DFT results

Nb3Al2C (P4132), Pb atom occupying a Nb lattice site (Pb(Nb)), 1 in 24
functional: optB88-vdW
remark: doubtful: it includes the strain energy of another functional's geometry
substitution energy: 4.56 eV

SnGe9Si2 (Cm), Bi atom occupying a Ge lattice site (Bi(Ge)) (site 4 of 9), 1 in 27
functional: revTPSS
remark: doubtful: it includes the strain energy of another functional's geometry
substitution energy: 1.28 eV

WP2 (C2/m), Si substituting for P (8-fold site), 1 in 24
functional: SOGGA
remark: doubtful: it includes the strain energy of another functional's geometry
substitution energy: 0.15 eV

LaNiAl (P21/c), Ga substituting for Al, 1 in 8
functional: DFT-PBEsol
substitution energy: -0.26 eV

hexagonal tungsten disilicide, Pd atom occupying a Si lattice site (Pd(Si)), 1 in 18
functional: DFT-HSE06
remark: doubtful: it includes the strain energy of another functional's geometry
substitution energy: 0.31 eV

CrV2S4 (P-1), Co atom occupying a vanadium lattice site (Co(V)), 1 in 8
functional: MACE-MPA-0 (machine-learned potential)
substitution energy: 1.63 eV

niobium gallium carbide MAX phase (P63/mmc), Mo atom occupying a Nb lattice site (Mo(Nb)), 1 in 16
functional: BEEF-vdW
remark: doubtful: it includes the strain energy of another functional's geometry
substitution energy: 0.83 eV

V2WMoSi8 (P2/m), Ti atom occupying a vanadium lattice site (Ti(V)) (site 2 of 2), 1 in 4
functional: r2SCAN+SOC
substitution energy: 0.16 eV

pyrochlore calcium pyrotantalate, Ag atom occupying a Ta lattice site (Ag(Ta)), 1 in 8
functional: LAK
remark: doubtful: it includes the strain energy of another functional's geometry
substitution energy: 13.24 eV

Sn5Ge3Si4 (Pm), Bi atom occupying a Sn lattice site (Bi(Sn)) (site 5 of 5), 1 in 10
functional: DFT-r2SCAN
substitution energy: 0.78 eV

TaNi6Zn (P4/mmm), Sn substituting for Ta, 1 in 4
functional: DFT-PBEsol
substitution energy: 1.24 eV

LaCoC2 (Cc), Ni substituting for Co, 1 in 8
functional: BEEF-vdW
substitution energy: -0.03 eV

Ta3B2 (P4/mbm), S substituting for B, 1 in 12
functional: DFT-r2SCAN
substitution energy: 0.82 eV

KTlS3 (Cc), Te atom occupying a S lattice site (Te(S)) (next to 2 S), 1 in 18
functional: PET-OMat-S (machine-learned potential)
substitution energy: -0.02 eV

Al4PAsSb2 (Amm2), C atom occupying a P lattice site (C(P)), 1 in 4
functional: DFT-HSE06
remark: doubtful: it includes the strain energy of another functional's geometry
substitution energy: 2.97 eV

antiperovskite Fe3ZnC, Au atom occupying a Zn lattice site (Au(Zn)), 1 in 8
functional: DFT-HSE06
remark: doubtful: the cells may differ in a second way, such as a distortion that only some of them made, so their differences needn't come from the stated change
substitution energy: -1.66 eV

CsSrF3 (Pm-3m), Sc substituting for Sr, 1 in 8
functional: DFT (LDA)
remark: doubtful: it includes the strain energy of another functional's geometry
substitution energy: 1.56 eV

Nb2CuCS2 (P3m1), Ta atom occupying a Nb lattice site (Ta(Nb)) (3-fold site), 1 in 8
functional: DFT-PBEsol
substitution energy: 0.10 eV

NaBiZr2O6 (R3), Pb atom occupying a Bi lattice site (Pb(Bi)), 1 in 4
functional: DFT (LDA)
remark: doubtful: it includes the strain energy of another functional's geometry
substitution energy: 1.11 eV

Mg2B (P-3m1), C atom occupying a B lattice site (C(B)), 1 in 18
functional: MACE-MPA-0 (machine-learned potential)
substitution energy: 0.69 eV

MgSc2CSb (P2/m), Cl atom occupying a C lattice site (Cl(C)), 1 in 6
functional: DFT-HSE06
remark: doubtful: it includes the strain energy of another functional's geometry
substitution energy: 1.91 eV

MnPtPd2 (P4/mmm), Cr substituting for Mn, 1 in 8
functional: DFT-PBEsol
substitution energy: 0.49 eV

CrIr8 (I4/mmm), Cu atom occupying an Ir lattice site (Cu(Ir)) (next to 1 Cr and 11 Ir), 1 in 24
functional: DFT-HSE06
remark: doubtful: it includes the strain energy of another functional's geometry
substitution energy: 0.78 eV

Zr6RuBi2 (P31m), Ti atom occupying a Zr lattice site (Ti(Zr)) (13-fold site), 1 in 18
functional: DFT-PBEsol
substitution energy: 0.59 eV

Cu2InAlTe4 (I-4), Hg atom occupying an In lattice site (Hg(In)), 1 in 5
functional: MACE-MPA-0 (machine-learned potential)
substitution energy: 0.46 eV

K₂LaYO₄ (P2/m), substitutional rubidium on the potassium site (site 2 of 2), 1 in 8
functional: DFT-HSE06
substitution energy: 0.32 eV

terbium dialuminide (TbAl2) (Fd-3m), Y atom occupying a Tb lattice site (Y(Tb)), 1 in 8
functional: DFT-PBEsol
substitution energy: 0.00 eV

SrPt2CuGa (I-4m2), Pd atom occupying a Cu lattice site (Pd(Cu)), 1 in 5
functional: DFT-PBEsol
substitution energy: -0.02 eV

mercury selenide (HgSe) (P42/mnm), Li atom occupying a Hg lattice site (Li(Hg)), 1 in 16
functional: r2SCAN+D3(BJ)-ATM
substitution energy: -1.09 eV

Al2Ge2O7 (P21/m), Si atom occupying a Ge lattice site (Si(Ge)) (site 1 of 2), 1 in 8
functional: r2SCAN+rVV10
substitution energy: -3.31 eV

Ba3La4O9 (R3), Y atom occupying a La lattice site (Y(La)) (site 4 of 4), 1 in 8
functional: DFT-HSE06
substitution energy: -0.91 eV

α-zinc orthovanadate, Ir atom occupying a vanadium lattice site (Ir(V)), 1 in 4
functional: DFT-HSE06
substitution energy: 8.95 eV